Computed values

[a collision-limit estimate on ωB97M(2)//PBE0-D3(BJ)] gas-phase reaction Mo(NtBu)2(NH2)2 → Mo(NtBu)2(NH2) + NH2 (remark: not checked against measurements): upper-bound log10 k(p→∞) at 200 °C, with k in s⁻¹ = -20.6, upper-bound log10 k(p→∞) at 300 °C, with k in s⁻¹ = -13.8, upper-bound log10 k(p→∞) at 400 °C, with k in s⁻¹ = -9.0
[a collision-limit estimate on CCSD(T)//PBE0-D3(BJ)] gas-phase reaction AsH2(NEt2) → AsH2 + NEt2 (remark: not checked against measurements): upper-bound log10 k(p→∞) at 200 °C, with k in s⁻¹ = -5.6, upper-bound log10 k(p→∞) at 300 °C, with k in s⁻¹ = -1.4, upper-bound log10 k(p→∞) at 400 °C, with k in s⁻¹ = 1.6
[a collision-limit estimate on CCSD(T)//PBE0-D3(BJ)] the gas-phase reaction [Sr(OH)2]2 → 2 Sr(OH)2 (remark: not checked against measurements): upper-bound log10 k(p→∞) at 200 °C, with k in s⁻¹ = -11.9, upper-bound log10 k(p→∞) at 300 °C, with k in s⁻¹ = -6.8, upper-bound log10 k(p→∞) at 400 °C, with k in s⁻¹ = -3.3
[a collision-limit estimate on ωB97M(2)//PBE0-D3(BJ)] gas-phase reaction PbBr2 → PbBr + Br (remark: not checked against measurements; spin-orbit coupling is treated only roughly): upper-bound log10 k(p→∞) at 200 °C, with k in s⁻¹ = -14.7, upper-bound log10 k(p→∞) at 300 °C, with k in s⁻¹ = -9.4, upper-bound log10 k(p→∞) at 400 °C, with k in s⁻¹ = -5.7
[a collision-limit estimate on CCSD(T)//PBE0-D3(BJ)] gas-phase reaction ReCp(vtms)(CO)2 → ReCp(vtms)(CO) + CO, vtms: vinyltrimethylsilane (remark: not checked against measurements): upper-bound log10 k(p→∞) at 200 °C, with k in s⁻¹ = -5.4, upper-bound log10 k(p→∞) at 300 °C, with k in s⁻¹ = -1.4, upper-bound log10 k(p→∞) at 400 °C, with k in s⁻¹ = 1.4
[a collision-limit estimate on CCSD(T)//PBE0-D3(BJ)] the gas-phase reaction Ti(OMe)3(OtBu) → Ti(OMe)3 + OtBu (remark: not checked against measurements): upper-bound log10 k(p→∞) at 200 °C, with k in s⁻¹ = -24.6, upper-bound log10 k(p→∞) at 300 °C, with k in s⁻¹ = -16.5, upper-bound log10 k(p→∞) at 400 °C, with k in s⁻¹ = -10.9
[a collision-limit estimate on PBE0-D3(BJ)] gas-phase reaction Y(SH)3 → Y(SH)2 + SH (remark: not checked against measurements): upper-bound log10 k(p→∞) at 200 °C, with k in s⁻¹ = -25.5, upper-bound log10 k(p→∞) at 300 °C, with k in s⁻¹ = -18.0, upper-bound log10 k(p→∞) at 400 °C, with k in s⁻¹ = -12.7
[a collision-limit estimate on PBE0-D3(BJ)] gas-phase reaction [Zn(NHtBu)2]2 → 2 Zn(NHtBu)2 (remark: not checked against measurements): upper-bound log10 k(p→∞) at 200 °C, with k in s⁻¹ = 4.0, upper-bound log10 k(p→∞) at 300 °C, with k in s⁻¹ = 7.0, upper-bound log10 k(p→∞) at 400 °C, with k in s⁻¹ = 9.2
[a collision-limit estimate on ωB97M(2)//PBE0-D3(BJ)] the gas-phase reaction BH2(iBu) → BH2 + iBu (remark: not checked against measurements): upper-bound log10 k(p→∞) at 200 °C, with k in s⁻¹ = -29.4, upper-bound log10 k(p→∞) at 300 °C, with k in s⁻¹ = -21.0, upper-bound log10 k(p→∞) at 400 °C, with k in s⁻¹ = -15.1
[a collision-limit estimate on CCSD(T)//PBE0-D3(BJ)] gas-phase reaction ZnHEt → ZnH + Et (remark: not checked against measurements): upper-bound log10 k(p→∞) at 200 °C, with k in s⁻¹ = -14.6, upper-bound log10 k(p→∞) at 300 °C, with k in s⁻¹ = -8.9, upper-bound log10 k(p→∞) at 400 °C, with k in s⁻¹ = -4.9
[a collision-limit estimate on ωB97M-V//PBE0-D3(BJ)] gas-phase reaction GeBr2 → GeBr + Br (remark: not checked against measurements): upper-bound log10 k(p→∞) at 200 °C, with k in s⁻¹ = -19.7, upper-bound log10 k(p→∞) at 300 °C, with k in s⁻¹ = -13.5, upper-bound log10 k(p→∞) at 400 °C, with k in s⁻¹ = -9.2
[a collision-limit estimate on ωB97M(2)//PBE0-D3(BJ)] the gas-phase reaction [Be(NMe2)2]2 → 2 Be(NMe2)2 (remark: not checked against measurements): upper-bound log10 k(p→∞) at 200 °C, with k in s⁻¹ = -4.8, upper-bound log10 k(p→∞) at 300 °C, with k in s⁻¹ = -0.6, upper-bound log10 k(p→∞) at 400 °C, with k in s⁻¹ = 2.4
[a collision-limit estimate on ωB97M-V//PBE0-D3(BJ)] gas-phase reaction Zn(hfac)2 → Zn(hfac) + hfac, hfac: hexafluoroacetylacetonato (remark: not checked against measurements): upper-bound log10 k(p→∞) at 200 °C, with k in s⁻¹ = -26.2, upper-bound log10 k(p→∞) at 300 °C, with k in s⁻¹ = -17.8, upper-bound log10 k(p→∞) at 400 °C, with k in s⁻¹ = -11.9
[a collision-limit estimate on ωB97M-V//PBE0-D3(BJ)] gas-phase reaction Ge(NMe2)4 → Ge(NMe2)3 + NMe2 (remark: not checked against measurements): upper-bound log10 k(p→∞) at 200 °C, with k in s⁻¹ = -12.7, upper-bound log10 k(p→∞) at 300 °C, with k in s⁻¹ = -6.8, upper-bound log10 k(p→∞) at 400 °C, with k in s⁻¹ = -2.7
[a collision-limit estimate on ωB97M-V//PBE0-D3(BJ)] the gas-phase reaction Ti(SH)4 → Ti(SH)3 + SH (remark: not checked against measurements; unsure, as CCSD(T) disagrees): upper-bound log10 k(p→∞) at 200 °C, with k in s⁻¹ = -11.5, upper-bound log10 k(p→∞) at 300 °C, with k in s⁻¹ = -6.2, upper-bound log10 k(p→∞) at 400 °C, with k in s⁻¹ = -2.5
[a collision-limit estimate on PBE0-D3(BJ)] gas-phase reaction Fe(triaz)3 → Fe(triaz)2 + triaz, triaz: 1,3-diisopropyltriazenido (remark: not checked against measurements; the functionals disagree widely; a ground state's spin is unsure): upper-bound log10 k(p→∞) at 200 °C, with k in s⁻¹ = 8.3, upper-bound log10 k(p→∞) at 300 °C, with k in s⁻¹ = 11.3